Simulation summary

Calculations on the reaction cyclo[CCHCHCHCHCH]* → cyclo[CCCHCHCHCH]* + H* on Si-terminated Mo$_3$Si(110) with rev-vdW-DF2 yield a length of the breaking C-H bond in the transition state of 1.62 angstrom, a magnitude of the imaginary frequency at the transition state in the rigid-slab approximation of 911 cm⁻¹, a Q$_{ads}$^TS (Bader, net) of -1.11 e and a ZPE correction to the forward barrier of -0.16 eV.
With r2SCAN + a Boltzmann size-effect model, we obtain for AlAg$_2$Li (Fm$\bar{3}$m, #225) (single-crystalline, (111) top surface, in-plane current with I ⟂ [10$\bar{1}$], specularity parameter p = 0 at all surfaces) (remark: not checked against measurements; its bulk resistivity comes from a calculation that missed its lab check) a resistivity at 295 K for a film thickness of 5 nm of 13.4 μΩ cm, a resistivity at 295 K for a film thickness of 10 nm of 9.26 μΩ cm and a resistivity at 295 K for a film thickness of 20 nm of 6.95 μΩ cm.
With r2SCAN+rVV10, we obtain for atomic H adsorbed on chlorinated monoclinic HfO2(-111), with 2.3 terminal Cl and 6.9 bridging Cl per nm² (coverage of 0.76 × 10¹⁴ cm⁻²) a q$_{ads}$ (Bader, net) of 0.37 e, an adsorption-induced change in vacuum level, ΔE$_{vac}$ of -0.26 eV and a modulus of the adsorbate's Hirshfeld-projected spin magnetic moment of 0.00 Bohr magnetons.
Calculations on the reaction [C2H3O2]* + Hf(NMe2)4 → NMe2* + [C2H3O2]Hf(NMe2)3 (Hf(NMe2)4 = tetrakis(dimethylamido)hafnium) at a full inhibitor layer of acetic acid (bound by AcOH + OH* → C2H3O2* + H2O; 3.4 per nm²), less one molecule per cell, on amorphous WO$_3$ slab with a surface OH density of 4.1 per nm², modeling the native oxide on tungsten (1.46 nm² supercell) with rev-vdW-DF2//r2SCAN+rVV10 (remark: not checked against measurements; from a constrained structure, not a true saddle; may be too low, as electrons probably enter the slab's coarsely sampled conduction band; one patch of a glass that a learned potential made) yield an energy of the transition state with respect to the separated reactants of 0.42 eV and an E$_a$ from the adsorbed state of 1.69 eV.